{"formula": "a-SiO2 (4.1 OH/nm²)", "case": "reaction O-H* + SiH3(NiPr2) → O-SiH2(NiPr2)* + H2 (first ligand exchange), A_cell = 1.45 nm²", "xc": "r2SCAN+rVV10", "remark": "one patch of a glass that a learned potential made", "H-H distance at the transition state (a bond that the reaction forms) [Å]": 0.84, "saddle-point distance R(Si···O) of the bond formed in the reaction [Å]": 2.32, "saddle-point distance R(O···H) of the bond broken in the reaction [Å]": 1.55, "saddle-point distance R(Si···H) of the bond broken in the reaction [Å]": 1.79, "lower bound on the magnitude of the unstable-mode frequency at the transition state [cm⁻¹]": 561}
{"formula": "Si(110) with H termination away from the reaction site", "case": "reaction SiH3* + H* → SiH2* + H2(g) (elimination from an adsorbed fragment; the group's H leaves with the other site's H) at two bonded surface atoms (Si-SiH3 and Si-H), in-plane supercell area 1.25 nm²", "xc": "r2SCAN+rVV10", "R(H-H) in the transition-state geometry, new bond [Å]": 0.82, "R(Si-H) in the transition-state geometry, shorter of the two bonds broken [Å]": 2.14, "R(Si-H) in the transition-state geometry, longer of the two bonds broken [Å]": 2.24, "νi(TS), lower bound [cm⁻¹]": 311}
{"formula": "hydrogen-terminated Ge(001)-2×1 surface, in-plane strain +1.5% (positive = tensile)", "case": "reaction H* + H* → H2(g) (recombinative desorption) with one atom from each of two neighbouring top atoms that aren't dimerised (GeH-H and GeH-H), in-plane supercell area 2.64 nm²", "xc": "r2SCAN+rVV10", "R(H-H) in the transition-state geometry, new bond [Å]": 0.76, "R(Ge-H) in the transition-state geometry, shorter of the two bonds broken [Å]": 2.59, "R(Ge-H) in the transition-state geometry, longer of the two bonds broken [Å]": 2.59, "νi(TS), lower bound [cm⁻¹]": 303}
{"formula": "H-terminated Si(111)", "case": "reaction H* + H* → H2(g) (recombinative desorption) at two neighbouring top atoms (Si-H and Ge-H), in-plane supercell area 1.15 nm²", "xc": "r2SCAN+rVV10", "R(H-H) in the transition-state geometry, new bond [Å]": 0.83, "R(Si-H) in the transition-state geometry, bond broken [Å]": 2.16, "R(Ge-H) in the transition-state geometry, bond broken [Å]": 2.22, "νi(TS), lower bound [cm⁻¹]": 458}